Q: What does r2SCAN give for cubic perovskite AgMgF3 in Pm-3m?
A: The enthalpy of formation is -2.76 eV/atom.

Q: What does r²SCAN+rVV10 give for Co2TaTe2 in Pnma?
A: The enthalpy of formation is -0.25 eV/atom.

Task: estimate the rev-vdW-DF2 result for Bi2TeS2 in P3m1.
Answer: enthalpy of formation -0.34 eV/atom

Task: estimate the r2SCAN result for Hf12Ga4Sn5B12 in P31m.
Answer: enthalpy of formation -0.73 eV/atom